Calculated properties

Q: What does r2SCAN give for AuPdSr₆ in R3̄, no. 148?
A: The stiffness matrix element C11 is 29.7 GPa, the stiffness matrix element C12 is 10.1 GPa, the stiffness matrix element C13 is 11.4 GPa, the stiffness matrix element C33 is 37.4 GPa, the stiffness matrix element C44 is 9.8 GPa and the stiffness matrix element C14 is -2.2 GPa.

Task: estimate the r2SCAN result for ErPt2Si2 in I4/mmm (remark: elastically unstable).
Answer: stiffness matrix element C11 219 GPa, stiffness matrix element C12 84.2 GPa, stiffness matrix element C13 155 GPa, stiffness matrix element C33 271 GPa, stiffness matrix element C44 69.9 GPa and stiffness matrix element C66 -19.5 GPa

Q: What does r2SCAN give for CoRuZnGe in F-43m?
A: The stiffness matrix element C11 is 284 GPa, the stiffness matrix element C12 is 136 GPa and the stiffness matrix element C44 is 92.8 GPa.

Task: estimate the r2SCAN result for LaRuSi₂ in P2₁/m, no. 11.
Answer: stiffness matrix element C11 235 GPa, stiffness matrix element C12 104 GPa, stiffness matrix element C13 70.1 GPa, stiffness matrix element C22 165 GPa, stiffness matrix element C23 80.3 GPa and stiffness matrix element C33 225 GPa

Q: What does r2SCAN+rVV10 give for GaSbSn₂ in I4̄2d, no. 122?
A: The stiffness matrix element C11 is 72.0 GPa, the stiffness matrix element C12 is 35.9 GPa, the stiffness matrix element C13 is 34.4 GPa, the stiffness matrix element C33 is 73.1 GPa, the stiffness matrix element C44 is 34.4 GPa and the stiffness matrix element C66 is 35.3 GPa.

Q: What does r2SCAN+U give for NiO₆Sr₂Ta in I4/m, no. 87?
A: The stiffness matrix element C11 is 289 GPa, the stiffness matrix element C12 is 91.4 GPa, the stiffness matrix element C13 is 116 GPa, the stiffness matrix element C33 is 213 GPa, the stiffness matrix element C44 is 84.0 GPa and the stiffness matrix element C66 is 78.3 GPa.

Task: estimate the r2SCAN+U result for Ca₂Fe₂O₇ in Imma, no. 74.
Answer: stiffness matrix element C11 280 GPa, stiffness matrix element C12 99.9 GPa, stiffness matrix element C13 69.7 GPa, stiffness matrix element C22 242 GPa, stiffness matrix element C23 94.2 GPa and stiffness matrix element C33 276 GPa

Q: What does r2SCAN+rVV10 give for AsLa₄NSe₂ in P2/m, no. 10?
A: The stiffness matrix element C44 is 61.0 GPa, the stiffness matrix element C55 is 59.1 GPa, the stiffness matrix element C66 is 46.7 GPa, the stiffness matrix element C15 is -21.3 GPa, the stiffness matrix element C25 is 22.6 GPa and the stiffness matrix element C35 is -0.1 GPa.

Task: estimate the r2SCAN+rVV10 result for Rb₃S₃Sb in P2₁3, no. 198.
Answer: stiffness matrix element C11 29.3 GPa, stiffness matrix element C12 11.1 GPa and stiffness matrix element C44 8.2 GPa

Task: estimate the r2SCAN result for ZrMn6Ge6 in P6/mmm.
Answer: stiffness matrix element C11 293 GPa, stiffness matrix element C12 66.7 GPa, stiffness matrix element C13 61.9 GPa, stiffness matrix element C33 334 GPa and stiffness matrix element C44 82.4 GPa

Q: What does r2SCAN give for froodite (Bi₂Pd)?
A: The stiffness matrix element C11 is 78.8 GPa, the stiffness matrix element C12 is 38.7 GPa, the stiffness matrix element C13 is 40.2 GPa, the stiffness matrix element C22 is 87.6 GPa, the stiffness matrix element C23 is 47.5 GPa and the stiffness matrix element C33 is 109 GPa.

Task: estimate the r2SCAN result for CCo₂Zr₈ in C2/m, no. 12.
Answer: stiffness matrix element C44 50.3 GPa, stiffness matrix element C55 51.1 GPa, stiffness matrix element C66 49.9 GPa, stiffness matrix element C15 -6.3 GPa, stiffness matrix element C25 -14.8 GPa and stiffness matrix element C35 6.1 GPa

Task: estimate the r2SCAN result for Ga₂RuSc₆ in P6̄2m, no. 189.
Answer: stiffness matrix element C11 129 GPa, stiffness matrix element C12 42.1 GPa, stiffness matrix element C13 70.6 GPa, stiffness matrix element C33 96.4 GPa and stiffness matrix element C44 56.5 GPa

Q: What does r2SCAN give for F₆KNaTh in P3̄, no. 147?
A: The stiffness matrix element C15 is -2.4 GPa.

Task: estimate the r2SCAN result for IrNi₄Sc in F4̄3m, no. 216.
Answer: stiffness matrix element C11 326 GPa, stiffness matrix element C12 143 GPa and stiffness matrix element C44 103 GPa

Task: estimate the r2SCAN result for ordered Sr₀.₂₅Ca₀.₇₅O in Pm3̄m, no. 221.
Answer: stiffness matrix element C11 216 GPa, stiffness matrix element C12 56.4 GPa and stiffness matrix element C44 70.8 GPa